Calculated properties

When α-VIr (ε = +2.4% along [010], all other strain components zero) is calculated with SG4, the minimum optical phonon frequency ω_min at the Γ point (imaginary modes negative) is 117.5 cm-1.

We ran PBEsol on Li1 Ru1 Sb1 Zr1 [F-43m] and found that its hole effective mass (harmonic mean over directions) is 0.654 m_e, its arithmetic mean of the Voigt and Reuss shear moduli is 74.49 GPa, its aggregate Young's modulus Y (VRH) is 191.3 GPa, its elastic stiffness c11 is 218.5 GPa and its elastic stiffness c12 is 112.2 GPa.